LaPd6Pb [P4/mmm]
functional: r2SCAN
incompressibility: 130 GPa

Ti2SiGe [Pmmm], +1.5% shear strain between [001] and [100]
functional: vdW-DF-cx
near-Fermi-level density of states (DOS, window half-width ≈ 0.2 eV): 0.590 states/eV per atom
average Fermi velocity: 3.670 10⁵ m/s
energy relative to the unstrained structure: 0.663 meV per atom
shear stress: 0.941 GPa

Ba$_5$CuZn$_4$ [P4/mmm, tetragonal]
functional: PBEsol
incompressibility: 25 GPa

Co$_7$Fe$_2$Ni$_3$ [Cm, monoclinic]
functional: WC
net spin moment: 1.52 μ_B/atom

CoHfNbSi$_2$ [C2/m, monoclinic]
functional: HSE06
average volume per atom: 14.6 Å3/atom

Cd$_4$Pt [Ccce, orthorhombic], in the PtSn$_4$ lattice
functional: WC
near-Fermi-level density of states (DOS, window half-width ≈ 0.2 eV): 0.398 states/eV per atom

HfO$_4$W [P-42$_1$m, tetragonal]
functional: TPSS
near-Fermi-level density of states (DOS, window half-width ≈ 0.4 eV): 0.367 states/eV per atom

Ge4Se3Te [Pm], +0.8% uniaxial strain along [010]
functional: DD-r²SCANH
computed VBM–CBM gap: 0.99 eV

BaCdPt [P4/nmm, tetragonal]
functional: r2SCAN
remark: doubtful
near-Fermi-level density of states (DOS, window half-width ≈ 0.2 eV): 0.275 states/eV per atom

MoS$_4$Sr [I4$_1$/amd, tetragonal], (001) in-plane biaxial strain of +3%
functional: PBEsol
directionally averaged hole effective mass (harmonic mean): 1.816 m₀
energy relative to the unstrained structure: 6.792 meV per atom
average in-plane stress (tensile positive): 1.297 GPa

GeNa$_2$SSe$_2$ [Cmc2$_1$, orthorhombic]
functional: r²SCAN+rVV10
effective mass of electrons: 0.42 m₀

Ag$_4$Cl$_5$Cu [R3m, rhombohedral]
functional: PET-MAD-S 1.6 (machine-learned potential)
average volume per atom: 24.6 Å3/atom

ScHf2As [Cmcm]
functional: PBEsol
formation enthalpy: -0.67 eV atom⁻¹

ordered Ga$_{0.625}$Al$_{0.375}$Bi [Amm2, orthorhombic]
functional: PBEsol
average volume per atom: 31.8 Å3/atom

Pb2CdSn2S5 [R-3m], +0.5% biaxial strain in the (0001) plane
functional: r2SCAN
energy relative to the unstrained structure: 0.303 meV per atom
average in-plane stress (tensile positive): 0.454 GPa

CrF$_4$Li$_2$ [C2/m, monoclinic]
functional: r2SCAN
net spin moment: 0.00 μ_B/atom